Crystal, Functional, Cell volume per atom [Å³/atom]
spinel ZnCr₂Se₄, RPBE, 22.0